Computed values

Task: estimate the r2SCAN molecular dynamics result for the recoil ejection of F from the surface of fluorine-modified reconstructed m-HfO2(001), with O replaced by 2 F (8.5 per 100 Å²) (16.88 eV F recoil perpendicular to and away from the surface, site 2.54 Å below the outermost atom, 3 F–Hf surface bonds, cell area 1.06 nm², 0 K, one run).
Answer: E_⊥(F) at t = 4.15 fs 16.22 eV, E_⊥(F) at t = 8.45 fs 14.06 eV, E_⊥(F) at t = 12.41 fs 10.31 eV, E_⊥(F) at t = 18.17 fs 5.66 eV, E_⊥(F) at t = 26.01 fs 3.56 eV and E_⊥(F) at t = 34.91 fs 2.47 eV

Q: What does dielectric-dependent range-separated hybrid r2SCAN give for the Ge adatom defect in free-standing monolayer h-BN?
A: The thermodynamically stable charge state with the Fermi level at mid-gap is 0.00 e, the highest accessible stable charge state q is 1 e and the minimum stable defect charge q_min is -1 e.

Q: What does r²SCAN give for Ni substituting for Ir at the Σ5 (310)[001] symmetric tilt grain boundary in IrAl with the CsCl structure (Ir substitutional site, 2.1 Å off the boundary plane, 1 solute/0.85 nm²) (remark: not checked against measurements)?
A: The E_seg vs. substitutional solute in bulk IrAl (E_seg < 0: segregation favored) is 0.12 eV.

Q: What does HSE06 give for a Cd-on-In substitution in bixbyite In2O3 (space group Ia-3) (charge 0, spin 1/2, on the In site with 6 O at a mean 2.19 Å, about C2 symmetry, nucleus: Cd with 6 O at 2.14 to 2.35 Å, part of the defect, 2.14 Å from the atom with the most spin)?
A: The Voronoi spin population of the atom is 0.089 electrons, the s-projected spin magnetization within the atom's PAW sphere is -0.026 electrons, the PAW-sphere p spin population of the atom is -0.020 electrons, the integrated d spin density inside the atomic PAW sphere is 0.129 electrons and the atomic f spin population ρ_f (PAW sphere) is 0.001 electrons.

Q: What does harmonic transition-state theory on r2SCAN+rVV10//rev-vdW-DF2 give for the reaction IrCp(CO)2* → Ir(cyclo[CCHCHCHCH])(CO)2* + H* on Si-terminated IrSi(011) (axes b < a < c) (remark: the same calculation in rev-vdW-DF2 missed its lab check on barriers; an adsorbate's ring lies on the surface, and has nearly left its metal)?
A: The log10 of the reverse rate constant in s⁻¹ at 300 °C, per site at unit coverages is -0.5.

Task: estimate the r²SCAN result for diffusion of interstitial S in cubic TiC (space group Fm-3m) (host C pushed off its site and replaced by S in the relaxed initial state) (remark: not checked against measurements; the lowest interstitial has a host atom off its site, which may take a high barrier to reach; in the undisturbed crystal it would dissolve less, bind to vacancies much more strongly and perhaps move faster; a lower path may have been missed; reaching this path from the most stable site may cost more).
Answer: activation barrier for 3D migration neglecting zero-point vibrational energy 5.60 eV and ZPE-corrected migration barrier for 3D diffusion 5.59 eV

Q: What does rev-vdW-DF2 give for AlH(CH3)2 on Al/Ni-terminated NiAl(110) with 3.2 preadsorbed PF3 per nm² (surface cell area 0.94 nm²)?
A: The minimum bond length from adsorbed-species aluminum to surface nickel is 2.52 angstrom, the shortest bond between an Al atom of the adsorbate and an Al atom of the surface is 2.95 angstrom, the minimum bond length from adsorbed-species hydrogen to surface nickel is 1.55 angstrom, the d_Al–C of the adsorbed species is 1.98 angstrom and the d_Al–H of the adsorbed species is 1.88 angstrom.

Task: estimate the harmonic transition-state theory on rev-vdW-DF2 result for the reaction Co(tmeda)(C2H5)Cl* → Co(tmeda)Cl* + C2H5* on Co(0001) (tmeda: tetramethylethylenediamine) (remark: this method missed its lab check on barriers; the path may rise further; the barrier may be far too high, as the path may not begin at the reactant's lowest pose; only an estimate, as no saddle converged).
Answer: log10(k_1/s⁻¹), forward step, T = 200 °C 1.0, log10(k_1/s⁻¹), forward step, T = 300 °C 2.8 and log10(k_1/s⁻¹), forward step, T = 400 °C 4.0

Task: estimate the r2SCAN-D4//ωB97X-D3(BJ) result for the gas-phase dissociative electron attachment e⁻ + MgCpCl → MgCp + Cl⁻ (remark: not checked against measurements).
Answer: thermochemical threshold at 0 K 1.27 eV

Task: estimate the r2SCAN+rVV10 result for a restructured amorphous SiO2 surface bearing free OH groups following uptake of 1.4 HCl per nm² (1.45 nm² surface cell) (remark: a rebuilt layer, which a real surface needn't reach; from a provisional projection; one patch of a glass that a learned potential made).
Answer: average Cl–Si ICOHP of added Cl bonded to 1 Si -8.35 eV and average Cl–Si ICOBI of added Cl atoms coordinated to 1 Si 0.92

Q: What does HSE06 (relaxed in HSE06) + transition-state theory with r2SCAN prefactors give for H at an interstitial site in amorphous In-Si-Zn oxide (In:Si:Zn = 3:1:2 at. ratio) (145-atom cell, configuration 1) (remark: a learned potential made the glass; the activation energy is too high, to judge by measurements on In-Ga-Zn oxides)?
A: The activation energy for defect diffusion (charge +1, 100–400 °C) is 1.28 eV and the log10 of the Arrhenius prefactor of the diffusivity in cm²/s for charge +1 between 100 and 400 °C is -1.5.

Q: What does DD-PBE0 on HSE06 geometries give for Mo on a lattice site in cubic C (space group Fd-3m) (charge 0, spin 1, about Td symmetry, nucleus: Mo with 12 C at 1.86 to 2.59 Å, part of the defect and with the most spin) (remark: not checked against measurements)?
A: The C_Q(⁹⁵Mo) is 0.00 MHz.